bond-breaking step MoO2I2* → MoOI2* + oxygen adatom on molybdenum (321) with a preadsorbed CH3 density of 7.2 nm⁻², supercell area of 1.11 nm² / harmonic transition-state theory on optB88-vdW//rev-vdW-DF2 (remark: the same calculation in rev-vdW-DF2 missed its lab check on clean surfaces' barriers; the layer rearranges into a higher form than its reference, and a lower one may exist; the saddle has no imaginary mode on a rigid slab; the search may have missed a lower arrangement of the layer; may be too fast, as any rise to the separated fragments isn't counted) / lg(k_fwd/s⁻¹) at 200 °C 6.2 / lg(k_fwd/s⁻¹) at 300 °C 7.3 / lg(k_fwd/s⁻¹) at 400 °C 8.0
surface reaction cyclo[C(CF3)CHC(CF3)OSiHO](ads) → cyclo[C(CF3)CHC(CF3)OSiO](ads) + H(ads) on Ir(111) / harmonic transition-state theory on r2SCAN+rVV10//rev-vdW-DF2 (remark: the same calculation in rev-vdW-DF2 missed its lab check on barriers; the saddle is mainly another motion than the bond's breaking) / lg(k_fwd/s⁻¹) at 200 °C 4.6 / lg(k_fwd/s⁻¹) at 300 °C 6.1 / lg(k_fwd/s⁻¹) at 400 °C 7.2 / log₁₀(k_−1/s⁻¹), reverse step, per site with θ = 1 for each reacting adsorbate, T = 300 °C 7.0
reaction Si2H6* → 2 SiH3* on Si-terminated C54-TiSi2(111) precovered with 3.9 (Cp) per nm², supercell area of 1.82 nm² / harmonic transition-state theory on rev-vdW-DF2 (remark: this method missed its lab check on clean surfaces' barriers; the layer has a lower arrangement that the search missed) / lg(k_fwd/s⁻¹) at 200 °C -2.3 / lg(k_fwd/s⁻¹) at 300 °C -0.2 / lg(k_fwd/s⁻¹) at 400 °C 1.4 / log10(s_r) at 300 °C, with s_r the reactive sticking coefficient without blocking by the layer -12.9
the reaction NH2* + O* → NH* + OH* on Al-terminated Ni2Al3(10-11) / harmonic transition-state theory on RPBE//rev-vdW-DF2 / log₁₀(k_1/s⁻¹), forward step, per site with θ = 1 for each adsorbed reactant, T = 200 °C 1.1 / log₁₀(k_1/s⁻¹), forward step, per site with θ = 1 for each adsorbed reactant, T = 300 °C 3.2 / log₁₀(k_1/s⁻¹), forward step, per site with θ = 1 for each adsorbed reactant, T = 400 °C 4.6 / log₁₀(k_−1/s⁻¹), reverse step, per site with θ = 1 for each reacting adsorbate, T = 300 °C 8.8
scission of surface-bound CHCCO into surface-bound CHC and CO on Rh(100) / harmonic transition-state theory on rev-vdW-DF2 (remark: this method missed its lab check on barriers) / lg(k_fwd/s⁻¹) at 200 °C 9.2 / lg(k_fwd/s⁻¹) at 300 °C 10.0 / lg(k_fwd/s⁻¹) at 400 °C 10.5 / log₁₀(k_−1/s⁻¹), reverse step, per site with θ = 1 for each reacting adsorbate, T = 300 °C 0.5
Ni(111) surface reaction step NiCl2(s) + BH2(s) → NiCl(s) + BH2Cl(s), with (s) denoting an adsorbed surface species / harmonic transition-state theory on r2SCAN+rVV10//rev-vdW-DF2 (remark: the same calculation in rev-vdW-DF2 missed its lab check on barriers; only an estimate, as no saddle converged) / log₁₀(k_1/s⁻¹), forward step, per site with θ = 1 for each adsorbed reactant, T = 200 °C 7.3 / log₁₀(k_1/s⁻¹), forward step, per site with θ = 1 for each adsorbed reactant, T = 300 °C 8.1 / log₁₀(k_1/s⁻¹), forward step, per site with θ = 1 for each adsorbed reactant, T = 400 °C 8.7 / log₁₀(k_−1/s⁻¹), reverse step, per site with θ = 1 for each reacting adsorbate, T = 300 °C 12.4
Ni(CH2CHCH2)2* → Ni(CH2CHCH2)* + CH2CHCH2* on CH2CHCH2-precovered (1.7 nm⁻²) Ni/Si-terminated NiSi(111), supercell area of 1.16 nm² / harmonic transition-state theory on RPBE//rev-vdW-DF2 (remark: the layer rearranges into a higher form than its reference, and a lower one may exist; may be too fast, as any rise to the separated fragments isn't counted) / lg(k_fwd/s⁻¹) at 200 °C 11.9 / lg(k_fwd/s⁻¹) at 300 °C 12.1 / lg(k_fwd/s⁻¹) at 400 °C 12.3 / log10(s_r) at 300 °C, with s_r the reactive sticking coefficient without blocking by the layer -4.1
decomposition of surface-bound Pt(CH2CHCH2)2 to surface-bound Pt(CH2CHCH2)(CH2CCH2) and hydrogen adatom on Pt(111) / harmonic transition-state theory on RPBE//rev-vdW-DF2 / lg(k_fwd/s⁻¹) at 200 °C 6.5 / lg(k_fwd/s⁻¹) at 300 °C 7.8 / lg(k_fwd/s⁻¹) at 400 °C 8.7 / log₁₀(k_−1/s⁻¹), reverse step, per site with θ = 1 for each reacting adsorbate, T = 300 °C 7.0 / log10 of the reactive sticking coefficient at 300 °C -0.9
dissociation of adsorbed Ta(CH3)3(NH)Cl2 to adsorbed Ta(CH3)2(NH)Cl2 and CH3 on N-terminated ε-TaN(10-11) / harmonic transition-state theory on r2SCAN+rVV10//rev-vdW-DF2 (remark: the same calculation in rev-vdW-DF2 missed its lab check on barriers) / lg(k_fwd/s⁻¹) at 200 °C 10.9 / lg(k_fwd/s⁻¹) at 300 °C 11.2 / lg(k_fwd/s⁻¹) at 400 °C 11.4 / log₁₀(k_−1/s⁻¹), reverse step, per site with θ = 1 for each reacting adsorbate, T = 300 °C -6.1
reaction Ru(CH2CHCH2)2(cod)* + H* → Ru(CH2CHCH2)(cod)* + CH3CHCH2* on Ru(0001) precovered with 10.1 H per nm², 1.59 nm² cell, cod: 1,5-cyclooctadiene / harmonic transition-state theory on RPBE//rev-vdW-DF2 (remark: the search may have missed a lower arrangement of the layer; only an estimate, as no saddle converged; may be too fast, as any rise to the separated fragments isn't counted) / log₁₀(k_1/s⁻¹), forward step, per site with θ = 1 for each adsorbed reactant, T = 200 °C 1.6 / log₁₀(k_1/s⁻¹), forward step, per site with θ = 1 for each adsorbed reactant, T = 300 °C 3.8 / log₁₀(k_1/s⁻¹), forward step, per site with θ = 1 for each adsorbed reactant, T = 400 °C 5.3
reaction AlH3(N(CH3)3)* → AlH3* + N(CH3)3* on Al/Ir-terminated IrAl(110) precovered with 6.8 Cl per nm², supercell area of 1.02 nm² / harmonic transition-state theory on r2SCAN+rVV10//rev-vdW-DF2 (remark: the same calculation in rev-vdW-DF2 missed its lab check on clean surfaces' barriers; it may split as it lands; may be too fast, as any rise to the separated fragments isn't counted) / lg(k_fwd/s⁻¹) at 200 °C 3.5 / lg(k_fwd/s⁻¹) at 300 °C 5.4 / lg(k_fwd/s⁻¹) at 400 °C 6.8
CH3CN* dissociation to CH2CN* and H* on the Al/Co-terminated CoAl(110) surface at a preadsorbed Al coverage of 14.3 nm⁻², supercell area of 0.91 nm² / harmonic transition-state theory on optB88-vdW//rev-vdW-DF2 (remark: the same calculation in rev-vdW-DF2 missed its lab check on clean surfaces' barriers) / lg(k_fwd/s⁻¹) at 200 °C 4.1 / lg(k_fwd/s⁻¹) at 300 °C 5.6 / lg(k_fwd/s⁻¹) at 400 °C 6.6 / log₁₀(k_−1/s⁻¹), reverse step, per site with θ = 1 for each reacting adsorbate, T = 300 °C 0.6 / log10 of the reactive sticking coefficient at 300 °C -0.1
the reaction Cu(P(CH3)3)(Cp)* → Cu(P(CH3)3)* + (Cp)* on Al/Cu-terminated θ-CuAl2(101) / harmonic transition-state theory on rev-vdW-DF2 (remark: this method missed its lab check on barriers; a bond is so stretched that an adsorbate may be little more than its pieces; the saddle has no imaginary mode on a rigid slab) / lg(k_fwd/s⁻¹) at 200 °C 11.7 / lg(k_fwd/s⁻¹) at 300 °C 11.8 / lg(k_fwd/s⁻¹) at 400 °C 11.9
tmeda* → CH3N(CH3)CH2CHN(CH3)CH3* + H* on Co/Si-terminated CoSi2(110), tmeda: tetramethylethylenediamine / harmonic transition-state theory on optB88-vdW//rev-vdW-DF2 (remark: the same calculation in rev-vdW-DF2 missed its lab check on barriers) / lg(k_fwd/s⁻¹) at 200 °C 5.4 / lg(k_fwd/s⁻¹) at 300 °C 7.0 / lg(k_fwd/s⁻¹) at 400 °C 8.1 / log₁₀(k_−1/s⁻¹), reverse step, per site with θ = 1 for each reacting adsorbate, T = 300 °C 4.0 / log10 of the reactive sticking coefficient at 300 °C -0.1
SiBr2CH3(ads) → SiBrCH3(ads) + Br(ads) on clean Si-terminated ZrSi2(021), axes c < a < b / harmonic transition-state theory on RPBE//rev-vdW-DF2 (remark: the saddle has no imaginary mode on a rigid slab; further bonds break past the saddle) / lg(k_fwd/s⁻¹) at 200 °C 8.7 / lg(k_fwd/s⁻¹) at 300 °C 9.4 / lg(k_fwd/s⁻¹) at 400 °C 9.9 / log₁₀(k_−1/s⁻¹), reverse step, per site with θ = 1 for each reacting adsorbate, T = 300 °C 3.3
reaction Ti(CH3NCH2)(N(CH3)2)3* → Ti(N(CH3)2)3* + CH3NCH2* on Si/Ti-terminated Ti5Si3(0001) / harmonic transition-state theory on rev-vdW-DF2 (remark: this method missed its lab check on barriers; the program warned about an electronic state; no saddle, as the path falls straight to the products) / lg(k_fwd/s⁻¹) at 200 °C 12.3 / lg(k_fwd/s⁻¹) at 300 °C 12.4 / lg(k_fwd/s⁻¹) at 400 °C 12.4 / log₁₀(k_−1/s⁻¹), reverse step, per site with θ = 1 for each reacting adsorbate, T = 300 °C -0.5